First-principles data

silicon-rich hydrogenated amorphous silicon nitride (SiN:H) with 13% H (modelled as Si52N56H16), reaction Si-N + HCl → Si-Cl + H-N of one molecule with one Si-N bond, at one 1.76 Å bond picked for a low product, with the attacked Si bonded to 1 H, 2 N and 1 Si, and the leaving N to 3 Si at angles of 119° and 125° to the bond
functional: r2SCAN+rVV10
remark: the glass is a bond-switching model
zero-point correction to the energy of the molecule beside the bond before it reacts (relative to the free gas and the empty glass): 0.05 eV
zero-point correction to the reaction energy (from the free gas and the empty glass): 0.16 eV

non-crystalline As2Se3, reaction As-Se + HF → As-F + H-Se of one molecule with one As-Se bond, representative scissile bond of 2.4 Å, attacked As center 3-fold coordinated by Se, departing Se 2-fold by As with a bond angle of 106°
functional: r2SCAN+rVV10
remark: a learned potential made the glass
zero-point correction to the energy of the molecule beside the bond before it reacts (relative to the free gas and the empty glass): 0.04 eV
zero-point correction to the reaction energy (from the free gas and the empty glass): 0.00 eV

non-crystalline Ta3N5, reaction Ta-N + H2 → Ta-H + H-N of one molecule with one Ta-N bond, for one representative 2.18 Å Ta–N bond, attacked Ta coordinated by 6 N, leaving N by 3 Ta, at 92° and 95° to the breaking bond
functional: r2SCAN+rVV10
remark: a learned potential made the glass
zero-point correction to the energy of the molecule beside the bond before it reacts (relative to the free gas and the empty glass): 0.20 eV

non-crystalline GeSe2, reaction Ge-Se + HF → Ge-F + H-Se of one molecule with one Ge-Se bond, one scissile bond of 2.44 Å selected for a low-lying transition state, with 2 Se around the target Ge and 2 Ge around the leaving Se, whose other bond is at 94° to it
functional: r2SCAN+rVV10
remark: a learned potential made the glass
zero-point correction to the energy of the molecule beside the bond before it reacts (relative to the free gas and the empty glass): 0.04 eV